the gas-phase protonolysis TS for Ti(NH2)3F + NH3 → Ti(NH2)4 + HF (on the singlet potential energy surface) was studied in ωB97X-D3(BJ), where its Ti-F distance (breaking bond) equals 2.52 Å, its Ti-F Mayer bond order (breaking bond) equals 0.25, its H-N distance (breaking bond) equals 1.43 Å, its H-N Mayer bond order (breaking bond) equals 0.29, its Ti-N distance (forming bond) equals 2.01 Å and its Ti-N Mayer bond order (forming bond) equals 0.80.

Within ωB97X-D3(BJ), the gas-phase ligand exchange TiHF3 + AlH3 → TiH2F2 + AlH2F is found to have a Ti-F distance (reacting bond in the first reactant) of 1.75 Å, a Ti-F Mayer bond order (reacting bond in the first reactant) of 0.98, a Hirshfeld charge on the Ti in the first reactant of 0.75 e, a Al-H distance (reacting bond in the second reactant) of 1.59 Å, a Al-H Mayer bond order (reacting bond in the second reactant) of 0.95 and a Hirshfeld charge on the Al in the second reactant of 0.49 e.